First-principles data

When a regular O atom near the interface of amorphous HfO2 on amorphous InGa3Zn2O8 (6.3 Å into the amorphous InGa3Zn2O8 from interface 2, total charge +1, reaction: O-H → H on another O, sought towards the channel's middle) is calculated with HISS (remark: one path at one site in one model; the start is hardly a minimum; the reactants have a lower arrangement; not checked against measurements), the forward barrier is 0.03 eV.
We ran r2SCAN-D4//ωB97X-D3(BJ) on the gas-phase dissociative electron attachment e⁻ + SiF3(NHMe) → SiF2(NHMe) + F⁻ (remark: not checked against measurements) and found that its thermochemical threshold energy at 0 K is 3.54 eV.
We ran DFT-LDA on polar Pca2₁ Hf₀.₅Zr₀.₅O₂ containing Ga on 6.25% of cation sites together with compensating O-site vacancies on 1.56% of O sites (film orientation (111), +2% biaxial strain, Hf₁₅Zr₁₅Ga₂O₆₃ simulation cell, one quasi-random structure) (remark: not checked against measurements) and found that its calculated band gap (counting any defect levels) is 3.5 eV.
We ran HSE06 on r2SCAN+rVV10 geometries on the 180° domain wall on (31-40) in wurtzite InN (an IDB* with a kink every 3½ cells, whose step moves those kinks) (remark: not checked against measurements; small changes of the gap are unreliable) and found that its calculated band gap (of a single domain, on the supercell's k-mesh) is 0.7 eV, its calculated band gap (with the walls, on the supercell's k-mesh) is 0.7 eV, its valence band edge relative to a single domain's is 0.00 eV and its conduction band edge relative to a single domain's is 0.04 eV.